Simulation summary

Formula; Space group; System; Method; Remark; Result
ScNbN2Br2; -; isolated sheet; TPSS; doubtful; ionization potential 6.87 eV
Cs2ClBr; P4/mmm; -; HSE06@PBE; -; calculated band gap 5.55 eV
MgLa2S4; Fd-3m; at 1.5 GPa; DFT (LDA); -; cell volume per atom 26.6 A^3/atom
GeSiO4; I41md; -; DFT-PBEsol; -; hole conductivity effective mass (directional harmonic mean) 1.290 mₑ